DFT results

crystal	space group	case	functional	result
HfFeCo	Imma	(110) surface	r2SCAN	work function 3.9 eV
Au2 Ga1 Mg1	#194	(21-30) surface	r2SCAN	surface energy 1.1 J/m²
B2 O6 Si1 Sr1	#148	-	G0W0 from r2SCAN	calculated band gap by G0W0 9.05 eV
Ni5SiTe2	I4/mmm	-	r2SCAN	shear modulus 27 GPa; Young's modulus 63 GPa
Ga1 Ta4 Te8	#160	-	HSE06	calculated least direct gap 0.68 eV
As1 Os1 S1	#4	-	r2SCAN	net magnetic moment 0.0 μB per atom
Sr2C13O2	P321	-	r2SCAN+rVV10	net magnetic moment 0.0 μB per atom
La2 N1 S1	#227	-	r2SCAN	shear modulus 53 GPa; Young's modulus 136 GPa
Ta6In3C4	R3m	-	r2SCAN	bulk modulus 194 GPa
Ga4 O12 Sn3	#12	v<sub>O</sub> center	the study of a defect (r2SCAN, against HSE06's band edges)	mid-gap formation energy of an O vacancy at the oxygen-poor limit -0.45 eV
Zr4SiB2N2	P-6m2	-	r2SCAN	density 6.31 g/cm³; energy above competing phases 142 meV/atom; cohesive energy 6.79 eV/atom; states at Fermi level 0.35 per eV per atom
Nb8 Pb1 Se7 Ta8	#99	-	r2SCAN+rVV10	bulk modulus 85 GPa
trithiazyl trifluoride	#148	-	r2SCAN+rVV10	depth of the self-trapped hole's level 1.30 eV; hole self-trapping energy 0.44 eV
Hf5 Na1 Si7 Te7 Ti2	#12	-	r2SCAN	formation energy -0.8 eV per atom
Cd12 Hg5 Pb1 S12 Se6	#8	-	r2SCAN	electronic permittivity by r2SCAN 6.63
DyY3S6	P21/m	-	r2SCAN+rVV10	shear modulus 34 GPa; Young's modulus 90 GPa
Mg2ZnWN4	Pmn21	-	r2SCAN+rVV10	shear modulus 61 GPa; Young's modulus 161 GPa
Cu10 Ge4 Ni1 Zn1	#11	-	HSE06	formation energy 0.0 eV per atom
Be2 Cu1 Ga1 Hg2 Te6	#4	-	r2SCAN+rVV10	bulk modulus 53 GPa
As2 Cs2 Ga1 Li1	#72	-	HSE06+D3	calculated band gap 1.7 eV
Fe4 Sc1 Zr1	#216	(2 1 1) surface	r2SCAN	surface energy 2.3 J/m²
C3 Hf2 W1	#194	-	r2SCAN	density 13.78 g/cm³; energy above competing phases 13 meV/atom; cohesive energy 8.03 eV/atom; states at Fermi level 0.02 per eV per atom
Al2 As4 Be1 Sn1	#82	-	HSE06	calculated least direct gap 1.87 eV
Mn5 O24 P6 Ti1	#1	-	r2SCAN+U	formation energy -2.4 eV per atom